Calculated properties

## InTiSc2N [P4/mmm]
PBEsol results
remark: doubtful: the cell and its end members may not have kept one structure
formation energy referenced to the Pm-3m phases of Ti3InN and Sc3InN: 26.32 meV per atom

## In4ZnSb4S [R3m]
BLYP results
computed energy gap: 0.00 eV

## CuNiBi2In8 [I4/mmm]
HSE06 results
formation energy per atom: -0.02 eV atom⁻¹

## AsSb3Se3Te3 [Pm]
BEEF-vdW results
cell volume per atom: 31.9 Å³/atom